{"compound": "orthorhombic CN2Nb2Ta", "space_group": "Imm2", "method": "PBE", "density of states within about 0.2 eV of the Fermi energy [states/eV per atom]": 0.324}
{"compound": "AuAlOSe", "space_group": "Pmm2", "method": "PBE+D3(BJ)", "remark": "doubtful", "density of states within about 0.2 eV of the Fermi energy [states/eV per atom]": 0.355}
{"compound": "monoclinic Ge2In2STe4", "space_group": "Cm", "system": "under 4 GPa pressure", "method": "PBEsol", "density of states within about 0.2 eV of the Fermi energy [states/eV per atom]": 0.325}
{"compound": "Cu5NiSn2", "space_group": "Pmm2", "system": "+1.6% uniaxial strain along [010], other dimensions held", "method": "PBE", "density of states within about 0.2 eV of the Fermi energy [states/eV per atom]": 0.364, "total energy per atom referenced to zero strain [meV/atom]": 2.111, "uniaxial stress (+ tensile, − compressive) [GPa]": 2.781}
{"compound": "orthorhombic intermetallic Ni3Cu3Sn2", "space_group": "Pmm2", "method": "PBEsol", "density of states within about 0.2 eV of the Fermi energy [states/eV per atom]": 0.510}
{"compound": "orthorhombic intermetallic Mn2AlBi", "space_group": "Pmn21", "method": "PBEsol", "density of states within about 0.2 eV of the Fermi energy [states/eV per atom]": 1.091, "spin polarisation near the Fermi level [%]": -48.35, "maximum spin magnetic moment on a single atom [Bohr magnetons]": 3.048}
{"compound": "MoReS3Se", "space_group": "P3m1", "system": "-1.5% biaxial strain in the (0001) plane, other dimensions held", "method": "PBE+D3(BJ)", "density of states within about 0.2 eV of the Fermi energy [states/eV per atom]": 0.343, "total energy per atom referenced to zero strain [meV/atom]": 5.591, "avg. in-plane stress (+ = tension) [GPa]": -3.432}
{"compound": "hexagonal S2SnTaTe2", "space_group": "P-6m2", "method": "revTPSS", "density of states within about 0.2 eV of the Fermi energy [states/eV per atom]": 0.559}
{"compound": "monoclinic iridium platinum nickel silicide (IrPt2NiSi4)", "space_group": "Pm", "system": "under 4 GPa pressure", "method": "PBEsol", "density of states within about 0.2 eV of the Fermi energy [states/eV per atom]": 0.255}
{"compound": "rhombohedral ordered Sn0.5Ge0.125Si0.375", "space_group": "R3m", "system": "biaxially strained by -1% in the (0001) plane", "method": "PBEsol", "density of states within about 0.2 eV of the Fermi energy [states/eV per atom]": 0.248, "total energy per atom referenced to zero strain [meV/atom]": 1.457, "avg. in-plane stress (+ = tension) [GPa]": -0.922}
{"compound": "cubic silver copper antimonide (AgCu2Sb)", "space_group": "F-43m", "method": "r2SCAN+rVV10", "density of states within about 0.2 eV of the Fermi energy [states/eV per atom]": 0.284, "average Fermi velocity [10⁵ m/s]": 6.480}
{"compound": "orthorhombic intermetallic NbMo", "space_group": "Cmmm", "method": "WC", "density of states within about 0.2 eV of the Fermi energy [states/eV per atom]": 0.635, "average Fermi velocity [10⁵ m/s]": 7.556}
{"compound": "monoclinic Cd2S3Si2Te3", "space_group": "C2/m", "method": "r2SCAN+rVV10", "remark": "doubtful", "density of states within about 0.2 eV of the Fermi energy [states/eV per atom]": 0.282}
{"compound": "orthorhombic As2CuP2Pd5", "space_group": "Fmm2", "system": "biaxially strained by -1.2% in the (010) plane", "method": "PBEsol", "density of states within about 0.2 eV of the Fermi energy [states/eV per atom]": 0.591, "total energy per atom referenced to zero strain [meV/atom]": 2.193, "avg. in-plane stress (+ = tension) [GPa]": -1.774}
{"compound": "TiNbSi4", "space_group": "F222", "system": "-2.25% biaxial strain in the (001) plane", "method": "r2SCAN", "density of states within about 0.2 eV of the Fermi energy [states/eV per atom]": 0.255}
{"compound": "tetragonal intermetallic Ag3Al5", "space_group": "P4/mmm", "system": "biaxially strained by +3% in the (001) plane", "method": "PBEsol", "density of states within about 0.2 eV of the Fermi energy [states/eV per atom]": 0.351, "total energy per atom referenced to zero strain [meV/atom]": 14.77, "avg. in-plane stress (+ = tension) [GPa]": 4.516}
{"compound": "hexagonal platinum silicide (PtSi)", "space_group": "P63mc", "method": "PW91", "density of states within about 0.2 eV of the Fermi energy [states/eV per atom]": 0.336, "average Fermi velocity [10⁵ m/s]": 9.104, "ΔE relative to P213 [meV/atom]": 50.65}
{"compound": "rhombohedral intermetallic Ag3Au3Pb2", "space_group": "R3m", "system": "using the Ag3Au3Sn2 cell parameters", "method": "PBEsol", "density of states within about 0.2 eV of the Fermi energy [states/eV per atom]": 0.268}
{"compound": "tetragonal intermetallic Ni3Ag3Sn2", "space_group": "P-4m2", "method": "LDA", "density of states within about 0.2 eV of the Fermi energy [states/eV per atom]": 0.488}
{"compound": "Be3Ga", "space_group": "P-6m2", "method": "LDA+SOC", "density of states within about 0.2 eV of the Fermi energy [states/eV per atom]": 0.201}
{"compound": "rhombohedral lithium gold tantalum bromide (LiAuTaBr6)", "space_group": "R3", "method": "LDA", "density of states within about 0.2 eV of the Fermi energy [states/eV per atom]": 0.621}
{"compound": "monoclinic Ge3Ni2Pt2Si", "space_group": "Pm", "system": "biaxially strained by -3% in the (001) plane", "method": "PBEsol", "density of states within about 0.2 eV of the Fermi energy [states/eV per atom]": 0.374, "total energy per atom referenced to zero strain [meV/atom]": 20.91, "avg. in-plane stress (+ = tension) [GPa]": -7.823}
{"compound": "θ-Ni2Si", "space_group": "P63/mmc", "method": "r2SCAN", "density of states within about 0.2 eV of the Fermi energy [states/eV per atom]": 0.533}
{"compound": "trigonal ordered PtS0.5Se1.5", "space_group": "P3m1", "method": "PBE+D3(BJ)", "density of states within about 0.2 eV of the Fermi energy [states/eV per atom]": 0.215}